[HSE12+SOC] ordered PdGe₀.₅Si₀.₅ (space group No. 26), lattice parameters set to Ni₂GeSi values: calculated VBM–CBM gap = 0.00 eV
[DFT (PBEsol)] Au₈Mo (space group No. 139) (remark: without LO-TO splitting): top zone-centre optical mode = 164 cm^-1